Crystal & Space group & Method & Calculated band gap [eV] \\
\hline
Rb$_{2}$CdZnCl$_{6}$ (rubidium cadmium zinc chloride) & No. 148 & HSE & 3.34 \\
GaBa$_{2}$HP$_{4}$O$_{14}$ & No. 2 & HSE & 7.31 \\
Mg$_{4}$FeO$_{5}$ (magnesium iron oxide) & No. 2 & r²SCAN+U & 3.28 \\
LiTl$_{2}$VCl$_{5}$ (lithium thallium vanadium chloride) & No. 36 & HSE & 2.75 \\